First-principles data

4H-carborundum, aluminum at the silicon position neighboring a silicon-on-carbon antisite defect, 4H polytype, charge 0, spin 1/2, on the quasi-cubic site of C and the quasi-cubic site of Si, about C3v symmetry, nucleus: C with 4 Si at 1.87 to 1.89 Å, 5.86 Å from the atom with the most spin, mean of 6 alike; DFT-HSE06; ¹³C hyperfine A-tensor eigenvalue closest to zero 1.49 MHz; intermediate-magnitude principal value of the ¹³C hyperfine tensor 1.54 MHz; A(¹³C) principal value (largest in magnitude) 3.11 MHz; core-polarization correction to the ¹³C Fermi-contact hyperfine coupling -0.39 MHz